We ran r²SCAN on RhMgLiCl6 in R3 (element: Li) and found that its energy above the convex hull with all lithium removed is 47 meV per atom.

When TlCr3O8 in C2/m is calculated with r²SCAN+rVV10, the shear modulus G is 23 GPa and the Young's modulus of elasticity is 57 GPa.

We ran r²SCAN on Ga5Pt2Gd in Immm and found that its E_form is -0.69 eV per atom.

We ran r²SCAN on Al2PdTi3 in R-3m and found that its mean atomic volume is 16.4 Å3/atom.

When B2 ZnTi(211) in Pm-3m is calculated with r²SCAN, the WF is 4.01 eV.

When MnTl2O4 in Fddd is calculated with r²SCAN+rVV10, the mean atomic volume is 17.3 Å3/atom.

We ran PBE on Cs2BeF4 in Fd-3m and found that its density ρ is 4.11 g cm⁻³, its decomposition energy (negative if stable) is 204 meV per atom and its cohesive energy is 4.25 eV per atom.

When SrBaI3 in P3m1 is calculated with r²SCAN+rVV10, the E_form is -1.81 eV per atom.

We ran PBE on BaCu2S2 in Pnma and found that its density ρ is 5.58 g cm⁻³, its decomposition energy (negative if stable) is -5 meV per atom and its cohesive energy is 3.97 eV per atom.

When Be2Co2Th in I4/mmm is calculated with r²SCAN, the calculated electronic band gap is 0.00 eV.

We ran r²SCAN on CrBaRb2Se4 in Fmm2 and found that its density ρ is 4.19 g cm⁻³, its decomposition energy (negative if stable) is 108 meV per atom and its cohesive energy is 3.45 eV per atom.

When ReK2H6 in Fm-3m is calculated with PBE, the density ρ is 2.96 g cm⁻³, the decomposition energy (negative if stable) is 320 meV per atom and the cohesive energy is 2.50 eV per atom.

When FeNbAs in P-62m (without spin polarization) is calculated with PBE, the density ρ is 8.75 g cm⁻³, the cohesive energy is 5.36 eV per atom and the D(EF) is 1.48 per eV per atom.

We ran HSE06 with spin-orbit coupling on Cd2SrP2 in P-3m1 and found that its minimum direct gap minus fundamental gap from HSE06 with spin-orbit coupling is 0.00 eV and its Eg(HSE06) − Eg(HSE06+SOC) is 0.02 eV.

We ran r²SCAN on Ni3CrB4 in Pmm2 and found that its shear modulus G is 150 GPa and its Young's modulus of elasticity is 384 GPa.

We ran r²SCAN on RuMnSr2O6 in I4/m (remark: the magnetic order is undecided) and found that its largest atomic magnetic moment is 3.06 μB, its Js is 0.00 T, its absolute spin polarisation at the Fermi level is 0.0 % and its energy of the lowest non-ferromagnetic order relative to the ferromagnetic state is -97 meV per magnetic atom.